Relaxed structures from a DFT study of interstitial H near the interface of SiO2 on Si0.5Ge0.5(001) strained to Si

They can include metastable forms and reference structures, such as a clean host or a free molecule. Learned potentials proposed many of the starting structures, and made any amorphous part.

A periodic cell (Ge44H6O69Si89), relaxed in r2SCAN:
208
Lattice="10.8886 0 0 0 10.8886 0 0.5626 0.159 30.5215" pbc="T T T"
O 2.862 8.181 0.128
O 8.366 2.69 0.267
Si 4.391 4.152 0.611
Si 1.69 7.103 0.575
Si 3.936 9.341 0.615
Si 1.314 1.273 0.704
Si 9.136 9.127 0.733
Si 7.274 1.561 0.777
Si 7.496 7.37 0.756
Si 9.413 3.814 0.872
Si 2.796 5.408 1.853
Ge 5.615 8.249 1.938
Si 2.808 0.013 1.992
Ge 5.706 2.818 2.05
Si 8.283 5.522 2.02
Ge 0.133 8.246 1.953
Si 8.277 10.836 2.118
Ge 0.096 2.657 2.175
Ge 4.199 6.779 3.296
Ge 4.21 1.405 3.36
Si 1.529 4.104 3.389
Ge 9.707 6.814 3.429
Si 1.485 9.572 3.418
Si 6.997 4.178 3.484
Si 6.875 9.569 3.483
Ge 9.616 1.282 3.559
Si 2.87 8.193 4.732
Si 2.88 2.784 4.787
Ge 0.167 5.415 4.847
Ge 5.538 5.455 4.838
Si 8.301 8.211 4.796
Ge 5.527 0.027 4.868
Si 8.313 2.782 4.853
Ge 0.142 10.825 4.925
Ge 1.544 1.399 6.222
Ge 6.957 1.411 6.247
Si 4.183 4.101 6.24
Ge 1.565 6.836 6.21
Ge 6.968 6.841 6.222
Si 4.149 9.525 6.213
Si 9.659 4.085 6.253
Si 9.607 9.504 6.272
Si 2.861 5.441 7.642
Si 8.296 5.424 7.617
Ge 0.145 8.186 7.639
Ge 5.572 8.231 7.631
Si 2.836 10.87 7.624
Si 8.285 10.883 7.643
Ge 0.154 2.76 7.663
Ge 5.579 2.79 7.655
Ge 4.177 1.373 9.014
Ge 9.646 6.782 9.029
Si 1.507 9.545 9.044
Ge 9.63 1.365 9.064
Si 1.541 4.099 9.053
Si 6.98 4.112 9.057
Ge 4.2 6.825 9.057
Si 6.944 9.565 9.052
Si 2.884 2.761 10.443
Si 2.851 8.226 10.449
Si 8.297 8.186 10.392
Ge 5.549 10.908 10.448
Si 8.301 2.771 10.47
Ge 5.6 5.435 10.47
Ge 11.028 5.399 10.454
Ge 11.021 10.859 10.475
Ge 1.537 6.798 11.843
Si 9.594 9.496 11.816
Ge 1.559 1.373 11.851
Ge 6.913 1.418 11.875
Si 4.219 4.087 11.864
Si 9.659 4.081 11.882
Ge 7.005 6.831 11.866
Si 4.167 9.587 11.854
Ge 10.956 8.133 13.21
Ge 5.584 8.261 13.197
Si 8.22 10.82 13.175
Ge 11.066 2.742 13.261
Si 2.908 5.43 13.251
Si 8.338 5.43 13.284
Si 2.862 10.903 13.32
Ge 5.559 2.809 13.371
Ge 9.608 1.26 14.505
Si 1.589 4.091 14.647
Ge 4.268 6.865 14.621
Si 1.457 9.46 14.555
Si 7.019 4.16 14.74
Si 6.913 9.553 14.671
Ge 4.172 1.407 14.82
Ge 9.64 6.791 14.759
Si 10.934 10.73 15.868
Si 8.374 2.67 15.964
Si 2.804 8.183 15.964
Ge 11.127 5.396 16.09
Ge 5.816 5.722 16.115
Si 8.262 8.244 16.08
Si 3.022 3.01 16.209
Ge 5.617 10.899 16.177
O 1.079 0.886 16.596
Si 10.079 3.616 17.245
Si 4.234 4.611 17.349
Si 7.318 1.174 17.419
Si 1.832 6.591 17.386
Si 3.98 9.614 17.361
Si 9.437 9.756 17.37
Si 0.81 2.017 17.726
O 2.301 2.672 17.702
Ge 6.944 7.187 17.772
O 3.07 5.644 17.902
O 8.415 10.938 17.914
H 3.065 10.564 18.054
O 5.017 3.977 18.629
H 9.651 4.008 18.6
O 6.813 2.013 18.726
O 1.117 7.216 18.709
O 10 8.967 18.699
Si 5.338 8.551 18.886
O 0.363 1.244 19.075
Si 6.325 3.411 19.383
O 7.549 4.484 19.42
Si 10.643 7.668 19.44
O 9.603 6.412 19.452
Si 8.02 6.034 19.65
O 5.955 9.828 19.741
O 4.739 7.518 20.021
Si 10.927 1.218 20.651
O 5.855 3.116 20.884
O 11.049 8.116 20.939
O 9.329 1.131 20.974
O 7.767 6.338 21.241
Si 5.643 10.383 21.238
O 4.677 0.783 21.285
O 0.641 2.571 21.277
O 0.71 10.753 21.252
O 3.27 2.942 21.508
Si 4.543 7.648 21.629
Si 4.739 2.335 21.744
Si 10.95 9.413 21.899
O 7.045 10.839 21.882
O 1.564 4.899 22.007
O 3.024 7.213 21.973
O 4.893 9.183 22.041
Si 8.602 0.222 22.117
Si 1.817 3.286 22.123
O 9.372 9.688 22.168
O 5.53 6.674 22.447
Si 7.025 6.12 22.673
Si 2.349 6.034 22.858
O 7.006 4.561 23.133
O 5.251 2.515 23.27
O 0.818 9.137 23.291
O 8.774 0.978 23.531
O 1.835 2.719 23.637
O 3.534 5.245 23.613
O 7.701 6.978 23.873
O 1.384 6.676 23.977
Si 6.231 3.504 24.102
H 1.079 2.771 24.224
Si 0.685 8.043 24.471
O 10.033 7.719 24.738
O 7.257 2.58 24.944
Si 8.139 1.228 24.99
O 5.369 4.349 25.178
Si 3.97 5.15 25.154
Si 8.591 7.219 25.202
O 7.253 10.823 25.432
O 4.164 6.638 25.751
O 1.345 8.612 25.812
O 2.788 4.372 25.914
O 9.394 1.47 25.985
O 8.725 5.812 26.013
O 7.989 8.375 26.177
O 5.477 8.893 26.232
H 2.831 10.591 26.347
Si 6.935 9.582 26.434
O 0.805 2.728 26.586
Si 4.599 7.691 26.895
Si 2.165 9.428 26.941
Si 10.216 2.261 27.123
Si 2.081 3.593 27.113
O 9.409 3.624 27.485
Si 9.004 5.202 27.489
O 3.283 8.392 27.536
O 3.169 2.614 27.8
O 5.334 4.172 27.912
O 6.984 10.2 27.938
O 5.458 6.856 28
O 1.136 9.949 28.082
O 5.43 1.469 28.237
O 1.626 4.702 28.187
O 10.231 6.054 28.153
O 10.428 1.212 28.344
O 7.647 5.364 28.349
Si 4.61 2.837 28.498
Si 6.057 5.468 28.59
Si 6.195 0.251 28.996
Si 0.59 5.554 29.071
Si 11.054 10.781 29.073
O 9.919 9.784 29.678
O 1.424 6.758 29.761
H 7.759 7.287 29.849
O 5.12 10.228 29.803
O 7.261 0.938 29.988
O 4.448 3.14 30.086
H 2.436 2.333 30.219
O 10.858 4.562 30.167
O 5.764 5.404 30.192
O 0.965 0.352 30.395

A periodic cell (Ge88H13O138Si178, charge +1), relaxed in HSE06:
417
Lattice="10.8886 10.8886 0 -10.8886 10.8886 0 0.5626 0.159 30.5215" pbc="T T T"
O -8.015 8.16 0.147
O 2.869 8.156 0.142
O -2.518 2.666 0.276
O -2.514 13.559 0.266
Si 1.7 7.082 0.596
Si -6.94 9.312 0.639
Si 3.941 9.314 0.639
Si -6.487 15.036 0.615
Si 4.41 15.038 0.634
Si 1.713 17.965 0.602
Si -9.557 12.1 0.711
Si 1.328 12.108 0.708
Si -3.379 7.333 0.785
Si -1.743 9.097 0.755
Si -3.593 12.418 0.767
Si 7.289 12.418 0.784
Si -3.377 18.229 0.785
Si -1.735 19.988 0.755
Si -1.456 3.779 0.87
Si -1.443 14.671 0.854
Si 2.819 5.401 1.87
Si 2.825 16.288 1.884
Si -2.582 5.487 2.034
Ge -5.26 8.217 1.954
Ge 0.136 8.219 1.973
Ge 5.626 8.221 1.952
Si -8.075 10.856 2.019
Si 2.81 10.863 2.017
Ge -5.184 13.659 2.032
Si -2.576 16.375 2.021
Ge 0.141 19.102 1.971
Si -2.594 10.814 2.126
Si 8.297 10.812 2.13
Ge 5.711 13.668 2.054
Ge 0.121 2.622 2.166
Ge 0.124 13.518 2.167
Ge -6.675 6.766 3.326
Ge 4.213 6.765 3.319
Si 1.549 4.072 3.383
Ge -1.172 6.786 3.446
Si -9.397 9.533 3.437
Si 1.491 9.538 3.434
Ge -6.678 12.268 3.369
Ge 4.212 12.27 3.371
Si 1.548 14.966 3.39
Ge -1.172 17.674 3.445
Si -3.882 4.142 3.482
Si -4.001 9.547 3.484
Si 6.888 9.547 3.486
Si -3.887 15.032 3.462
Ge -1.255 12.159 3.559
Ge 9.636 12.154 3.566
Ge 0.188 5.384 4.847
Si -8.013 8.168 4.76
Si -2.582 8.19 4.806
Si 2.873 8.168 4.755
Si -8.003 13.649 4.8
Si 2.884 13.648 4.802
Ge -5.329 16.315 4.834
Ge 5.561 16.318 4.844
Si -2.583 19.076 4.805
Si -2.569 2.757 4.861
Ge 0.151 10.803 4.928
Ge -5.349 10.892 4.869
Ge 5.539 10.892 4.87
Si -2.577 13.647 4.851
Ge 0.184 16.273 4.851
Ge 0.154 21.689 4.932
Ge -3.91 6.815 6.233
Ge 1.574 6.799 6.223
Si -6.73 9.512 6.218
Si 4.158 9.509 6.215
Ge -9.336 12.259 6.233
Ge 1.55 12.259 6.233
Si -6.695 14.973 6.237
Si -1.227 14.952 6.247
Si 4.192 14.972 6.241
Ge -3.912 17.7 6.229
Ge 1.573 17.688 6.225
Si -1.219 4.064 6.251
Si -1.276 9.487 6.273
Ge -3.923 12.272 6.253
Ge 6.966 12.27 6.255
Si -1.276 20.374 6.274
Si -2.574 5.401 7.625
Ge -5.315 8.21 7.633
Ge 0.146 8.161 7.636
Ge 5.572 8.207 7.631
Si -8.039 10.848 7.637
Si 2.848 10.845 7.635
Si -2.578 16.288 7.623
Ge 0.145 19.05 7.639
Ge 0.155 2.736 7.664
Si 2.878 5.416 7.656
Si -2.593 10.861 7.653
Si 8.296 10.859 7.655
Ge 0.15 13.625 7.661
Ge -5.306 13.657 7.652
Ge 5.583 13.656 7.654
Si 2.876 16.304 7.658
Ge -1.237 6.767 9.038
Si 1.513 9.516 9.038
Si 6.949 9.538 9.05
Ge -6.705 12.249 9.021
Ge 4.183 12.246 9.02
Ge -1.24 17.654 9.037
Si 1.512 20.407 9.039
Si 1.548 4.071 9.052
Ge 4.205 6.811 9.069
Si -3.939 9.541 9.051
Ge -1.256 12.239 9.073
Ge 9.634 12.239 9.073
Si -3.901 14.975 9.051
Si 1.544 14.958 9.05
Si 6.99 14.975 9.051
Ge 4.206 17.701 9.068
Si -2.593 8.167 10.401
Si 8.294 8.165 10.4
Ge -5.329 10.893 10.448
Ge 5.559 10.889 10.448
Si 2.881 13.628 10.45
Ge 0.154 5.382 10.454
Si 2.846 8.206 10.46
Ge 0.143 10.836 10.467
Si -8.005 13.63 10.453
Si -2.592 13.642 10.479
Si 8.299 13.643 10.48
Ge -5.275 16.303 10.467
Ge 0.151 16.269 10.453
Ge 5.615 16.304 10.465
Si 2.847 19.097 10.459
Ge 0.143 21.726 10.47
Si -1.291 9.484 11.81
Si 9.598 9.482 11.809
Si -6.726 9.58 11.848
Si -1.228 4.071 11.877
Si 4.224 4.073 11.859
Ge -3.881 6.808 11.873
Ge 1.542 6.773 11.859
Si 4.163 9.575 11.851
Ge -9.327 12.237 11.855
Ge 1.562 12.233 11.853
Ge -3.975 12.289 11.886
Ge 6.914 12.286 11.884
Si -1.231 14.959 11.876
Si 4.223 14.961 11.853
Ge -3.882 17.695 11.874
Ge 1.542 17.661 11.854
Ge 0.065 8.12 13.212
Ge -5.317 8.244 13.189
Ge 5.572 8.239 13.194
Si -2.66 10.801 13.177
Si 8.228 10.798 13.175
Ge 0.171 13.609 13.249
Ge 0.066 19.005 13.208
Ge 0.174 2.724 13.255
Si -2.543 5.413 13.289
Si 2.919 5.404 13.262
Si -8.022 10.887 13.327
Si 2.867 10.884 13.326
Si -2.545 16.299 13.29
Si 2.918 16.292 13.255
Ge -5.338 13.683 13.376
Ge 5.55 13.684 13.371
Ge -1.281 12.138 14.508
Ge 9.606 12.137 14.504
Si 1.592 4.064 14.645
Ge 4.26 6.851 14.633
Si 1.46 9.445 14.556
Si 1.591 14.946 14.634
Ge 4.259 17.743 14.622
Si 1.459 20.333 14.55
Si -3.982 9.536 14.654
Si 6.91 9.532 14.656
Si -3.872 15.032 14.738
Si 7.016 15.034 14.731
Ge -1.251 6.784 14.762
Ge -6.726 12.287 14.831
Ge 4.165 12.284 14.826
Ge -1.247 17.665 14.758
Si 0.05 10.723 15.864
Si 0.051 21.61 15.858
Si 2.798 8.171 15.978
Si -2.52 13.545 15.963
Si 8.368 13.546 15.956
Si 2.794 19.057 15.971
Ge 0.248 5.385 16.076
Ge -5.071 5.718 16.109
Ge 5.816 5.708 16.124
Si -2.642 8.24 16.075
Si 8.258 8.234 16.072
Ge 0.249 16.259 16.069
Si 3.009 2.994 16.228
Ge -5.272 10.878 16.17
Ge 5.623 10.882 16.167
Si 3.008 13.881 16.215
O 1.084 0.882 16.573
O 1.082 11.764 16.592
Si -0.812 3.612 17.222
Si -0.808 14.493 17.232
Si 4.228 15.492 17.341
Si 4.225 4.603 17.366
Si 1.826 6.579 17.395
Si -6.912 9.601 17.358
Si 3.987 9.604 17.359
Si -1.463 9.756 17.354
Si 9.433 9.751 17.354
Si -3.581 12.053 17.414
Si 7.316 12.054 17.412
Si 1.825 17.457 17.381
Si 0.794 2.005 17.701
O 2.286 2.654 17.716
Si 0.805 12.89 17.721
O 2.293 13.547 17.708
Ge -3.951 7.183 17.773
Ge 6.951 7.176 17.774
O 3.066 5.639 17.916
O -2.476 10.938 17.905
O 8.417 10.932 17.899
O 3.069 16.524 17.899
H -7.82 10.56 18.045
H 3.084 10.559 18.057
H -1.234 4.008 18.577
H -1.237 14.907 18.58
O 5.021 14.855 18.611
O 1.104 7.208 18.713
O -0.901 8.955 18.673
O -4.093 12.897 18.72
O 6.813 12.899 18.716
O -5.882 14.861 18.654
O 1.094 18.076 18.697
O -0.901 19.832 18.673
Si -5.557 8.552 18.891
Si 5.357 8.561 18.882
O 0.306 1.219 19.03
O 0.344 12.11 19.061
O -3.336 4.477 19.404
Si -0.259 7.674 19.431
Si -4.569 14.288 19.385
Si 6.327 14.297 19.366
O -3.344 15.354 19.433
Si -0.253 18.553 19.433
O -1.291 6.416 19.467
O -1.297 17.303 19.501
Si -2.871 6.025 19.644
O -4.963 9.849 19.733
O 5.948 9.855 19.727
Si -2.874 16.905 19.66
O 4.797 7.534 20.048
O -6.125 7.531 20.052
Si 0.023 1.244 20.61
Si 0.057 12.132 20.642
O 0.135 8.159 20.925
O -5.032 13.991 20.901
O 5.852 14.025 20.871
O 0.171 19.043 20.915
O -1.534 12.068 21.006
O 9.329 12.077 20.993
O 0.662 2.617 21.15
O -3.133 6.316 21.235
Si -5.233 10.393 21.233
Si 5.642 10.435 21.209
O -10.186 10.796 21.233
O 0.678 13.5 21.196
O 0.721 10.784 21.267
O -6.221 11.669 21.324
O 4.662 11.71 21.256
O -3.146 17.168 21.263
O -7.636 13.847 21.511
O 3.265 13.879 21.526
Si 4.586 7.711 21.64
Si -6.306 7.667 21.656
Si -6.18 13.226 21.725
Si 4.726 13.257 21.725
O -3.825 10.876 21.835
O 7.042 10.89 21.847
O 1.612 4.953 21.941
Si 0.064 9.445 21.896
O 1.591 15.866 21.928
Si 0.054 20.341 21.866
O 3.074 7.25 21.98
O 4.9 9.247 22.038
O 3.059 18.16 22.012
Si 1.773 3.326 22.057
O -5.935 9.195 22.069
O 9.362 9.718 22.12
Si 8.598 11.142 22.106
Si -2.281 11.156 22.123
Si 1.791 14.248 22.082
O -1.498 9.747 22.218
O -5.341 6.679 22.483
O 5.557 6.77 22.52
Si -3.848 6.107 22.676
Si -3.855 17.058 22.705
Si 2.378 6.067 22.809
Si 2.339 16.974 22.836
O -3.882 4.555 23.148
O 0.833 9.117 23.271
O -5.719 13.448 23.285
O 5.231 13.417 23.256
O -3.989 15.516 23.257
O 0.795 20.072 23.264
O 8.747 11.844 23.545
O -2.204 11.926 23.54
O 1.516 2.779 23.551
O 3.562 5.231 23.594
O 1.534 13.722 23.584
O 3.477 16.147 23.632
O -3.136 6.957 23.861
O 1.349 17.606 23.937
O -3.104 17.875 23.875
O 1.462 6.678 23.983
Si -4.68 14.349 24.093
Si 6.218 14.386 24.098
H 1.872 3.226 24.318
H 1.981 14.14 24.324
Si 0.716 8.04 24.459
Si 0.708 18.991 24.453
O -0.806 7.674 24.747
O -0.819 18.695 24.819
O 7.22 13.446 24.944
Si -2.789 12.102 25.018
Si 8.108 12.099 24.994
O -3.723 13.456 25.008
Si 3.801 5.183 25.157
Si -2.264 7.204 25.195
O 5.344 15.234 25.164
Si 3.935 16.005 25.161
Si -2.249 18.138 25.224
O -5.637 15.153 25.307
O -3.68 10.814 25.444
O 7.215 10.806 25.434
O 1.446 19.562 25.749
O 2.647 4.293 25.815
O 4.091 6.59 25.82
O 1.387 8.62 25.788
O 2.756 15.106 25.824
O 4.075 17.454 25.843
O -2.147 5.812 26.027
O 9.342 12.332 26.01
O -1.551 12.363 26.008
O -2.114 16.718 26.011
O -2.868 8.385 26.138
O 7.966 8.366 26.19
O -5.4 8.807 26.21
O 5.462 8.842 26.221
H -5.41 15.008 26.302
Si -3.966 9.54 26.423
Si 6.911 9.57 26.436
H -8.007 10.641 26.418
H 2.845 10.603 26.379
O 0.784 2.658 26.68
O 0.805 13.551 26.675
Si -6.306 7.654 26.923
Si 4.572 7.692 26.928
Si 2.155 9.441 26.946
Si -8.695 9.456 26.944
Si 2.029 3.558 27.134
Si -0.692 13.122 27.144
Si 2.078 14.438 27.126
Si -0.723 2.216 27.15
O -1.495 3.604 27.487
Si -1.879 5.185 27.495
O -1.477 14.511 27.474
Si -1.832 16.094 27.48
O -7.592 8.412 27.552
O 3.267 8.395 27.555
O -7.659 13.537 27.712
O 3.186 13.502 27.824
O -5.458 15.015 27.81
O -3.942 10.157 27.927
O 6.933 10.176 27.938
O 5.357 15.044 27.928
O -5.437 6.834 28.025
O 5.437 6.809 27.986
O 1.113 20.829 28.05
O 1.1 9.944 28.061
O 1.664 15.623 28.127
O 1.665 4.714 28.173
O -0.637 6.018 28.156
O -5.451 12.336 28.249
O -0.622 16.934 28.165
O -3.232 5.368 28.349
O 5.428 12.351 28.283
O -3.214 16.268 28.305
O 10.361 12.047 28.362
O -0.532 12.054 28.354
Si -6.258 13.701 28.484
Si 4.62 13.726 28.529
Si 6.07 16.342 28.609
Si -4.783 16.355 28.585
Si -4.685 11.103 29.009
Si 6.187 11.122 29.022
Si 0.602 5.53 29.084
Si 11.039 10.744 29.071
Si 0.138 10.755 29.078
Si 0.63 16.417 29.071
O -0.967 9.738 29.695
O 9.937 9.729 29.694
O 1.44 6.718 29.782
O -5.761 10.223 29.833
O 5.119 10.211 29.83
O 1.459 17.597 29.789
H -3.106 7.251 29.877
H -3.112 18.144 29.877
O -3.605 11.806 29.966
O 7.276 11.788 29.997
O -6.463 14.098 30.019
O 4.431 14.052 30.102
O 0.002 15.388 30.127
H 2.517 2.246 30.238
O -0.009 4.507 30.15
H 2.496 13.142 30.229
O -5.092 16.245 30.157
O 5.793 16.273 30.209
O -9.913 11.218 30.368
O 0.957 11.224 30.379
